Computed values

According to r2SCAN, tetragonal AuCu₂Ti₂ (space group P4/mbm) has an interband ε2 (3 eV) of 12 and an interband ε2 (5 eV) of 9.6.

At the r2SCAN level, tetragonal Rh₂NbCa (space group P4/mmm) shows an interband ε2 (3 eV) of 16 and an interband ε2 (5 eV) of 9.6.